hydroxylated (101) face of α-cristobalite SiO2 with 4.9 OH nm⁻² present as single silanols, band of the O-H stretch of weakly hydrogen-bonded OH bonded to Si (one mode per cell) at the reacting site before the step O-SiH3* + H2O → O-SiH2(OH)* + H2 (earlier: SiH3(NiPr2) binds at O-H and loses NiPr2 as HNiPr2), 1.6 nm² surface cell / rev-vdW-DF2 (remark: not checked against measurements) / integrated IR absorption intensity per cell, polarised along the surface normal 44 km/mol